DFT results

[r²SCAN ΔSCF on r²SCAN+rVV10 geometries] O-covered Ir(111) (0.25 ML, fcc sites, 2×2), surface Ir atom (bonded to 9 Ir, and to O and C of the adsorbate; 1.2 Å below the adsorbate-free surface's top heavy atom) beside intact adsorbed Co(CO)3(NO), adsorption density 0.98 nm⁻² (remark: its lab check passed, but had no case like this; partly dissociated, with a bond stretched by over 18%; at best metastable, as a reacted form is lower): Ir 4f7/2 core-level binding energy relative to EF (calibrated against one experimental peak) = 60.39 eV, XPS chemical shift of Ir 4f7/2 from the substrate component = -0.42 eV, Ir 4f7/2 CLS in the initial-state approximation, relative to the substrate peak = -0.44 eV, final-state component of the Ir 4f7/2 CLS (referenced to the substrate line) = 0.02 eV